DFT results

1. SiO2 on the polar faces of GaN, N atom (bonded to 1 Si at 1.84 Å and 3 Ga at 1.97 to 2.06 Å; 2.4 Å from the defect's centre; 0.3 Å into the GaN from the interface at the N face (000-1) of GaN) at interstitial H (charge -1; 2.0 Å into the GaN from the interface at the N face (000-1) of GaN) in a stack: PBEsol ΔSCF on HSE06 geometries (remark: atoms' shifts narrowly missed their lab check; one small model of the interface) N 1s binding energy shift with respect to the same atom without the defect -0.97 eV, ΔEB^initial(N 1s) vs. the same atom without the defect -0.96 eV, final-state component of the N 1s CLS vs. the same atom in the defect-free cell -0.01 eV